Simulation summary

[DFT-PBEsol] ZnInGaO₄ (R3m), substitutional vanadium impurity at the Zn site, ordered structure, +3 charge state (remark: its small supercell probably lowers the symmetry): separation between the vanadium atom and each of its 3 nearest oxygen atoms = 1.75 Å, stretching force constant between vanadium and each of its 3 nearest oxygen atoms = 20.7 eV/Å², interatomic distance r(V–O) to the 4th closest O atom = 1.77 Å, V–O stretching force constant for the 4th nearest O atom = 16.1 eV/Å², interatomic distance r(V–O) to the 5th closest O atom = 2.39 Å, V–O stretching force constant for the 5th nearest O atom = -2.3 eV/Å²